Calculated properties

Calculations on the (010) surface of Hg3STe2 in Cmc21 (7.7 Å film) with r2SCAN meta-GGA yield a surface energy of 0.13 J/m².